DFT results

When the (001) surface plane of Co6 Ni1 Ti5 [Immm] (11.8 Å film) is calculated with r2SCAN, the density of states within about 0.2 eV of the Fermi level is 0.833 states/eV per atom.
We ran optB88-vdW on the (001) surface plane of Ca2 N2 Rh1 [I4/mmm] (18.4 Å film) and found that its density of states within about 0.2 eV of the Fermi level is 0.768 states/eV per atom.
When the (100) surface of TiPt8 [I4/mmm] (8.3 Å film) is calculated with HSE06, the density of states within about 0.2 eV of the Fermi level is 0.766 states/eV per atom.
When Ta2CN [Cmc21] is calculated with r2SCAN, the density of states within about 0.2 eV of the Fermi level is 0.508 states/eV per atom.
When the (001) surface plane of Ta (tantalum) [Im-3m] (14.8 Å film) is calculated with r2SCAN, the density of states within about 0.2 eV of the Fermi level is 0.945 states/eV per atom.
We ran HSE06 on Au2 Cu1 Zn4 [R-3m] and found that its density of states within about 0.2 eV of the Fermi level is 0.229 states/eV per atom.
When the (010) surface plane of Ge1 Sn1 Te3 [Ima2] (6.3 Å film) is calculated with HSE12, the density of states within about 0.2 eV of the Fermi level is 0.109 states/eV per atom.
We ran MVS on the (001) surface plane of Au6 Hf2 Ru1 [C2/m] (6.2 Å film) and found that its density of states within about 0.2 eV of the Fermi level is 0.671 states/eV per atom.
We ran HISS on the (010) surface of Pd4Au3Sn2 [C2/m] (6.2 Å film) (remark: doubtful) and found that its density of states within about 0.2 eV of the Fermi level is 0.227 states/eV per atom.
When the (10-11) surface plane of Ge7 Ta10 [P-31m] (8.4 Å film) is calculated with PBEsol, the density of states within about 0.2 eV of the Fermi level is 0.525 states/eV per atom.
When the (110) surface plane of Co1 Mg1 Zr1 [Cmcm] (12.4 Å film) is calculated with vdW-DF-cx, the density of states within about 0.2 eV of the Fermi level is 0.836 states/eV per atom.
When a (001) film of Au3Ag4 (about 12 Å thick, with Pd for the outermost Ag) is calculated with r2SCAN, the density of states within about 0.2 eV of the Fermi level is 0.314 states/eV per atom.